crystal	space group	system	method	me* [m_0]
Ca6HfS8	Fm-3m	-3% uniaxial strain along [111]	hybrid DFT (HSE06)	0.54
C12H12N2Te2	P-1	-1.5% uniaxial strain along [001]	HSE06+D3(BJ)	1.26